DFT results

Formula; Symmetry; Case; Functional; Remark; Result
thortveitite-type Sc2Ge2O7; C2/m; Ru substituting for Ge, 1 in 6; DFT-LDA; doubtful: it includes the strain energy of another functional's geometry; substitution energy 3.7 eV
MgHg3ZnTe5; R3m; -; MACE-MPA-0+D3(BJ) (machine-learned potential); without LO-TO splitting; highest zone-center phonon 254 cm-1
MoSi2-type PdTi2; -; As_Ti, site fraction 1/18; SG4; doubtful: it includes the strain energy of another functional's geometry; substitution energy -0.6 eV
Al4Cu4Pd4Ti2ZrHf; I-42m; -; SCAN+rVV10; -; density of states within about 0.4 eV of the Fermi level 0.412 states/eV per atom
Sb2H8IBr; P4mm; -; rev-vdW-DF2; -; formation energy 0.1 eV/atom
pyrite-type PdN2; Pa-3; Cd_Pd, 12.5% Cd doping; DFT (PBEsol); -; computed gap between filled and empty levels 0.000 eV
AlZn7S5Te3; P1; close pair; AM05; -; "computed widest gap near the Fermi level 0.463 eV; computed gap between filled and empty levels 0.463 eV"
Ti3Sc; Cmcm; (001) face, d_slab = 9.3 Å; r2SCAN meta-GGA; -; surface energy 1.8 J/m2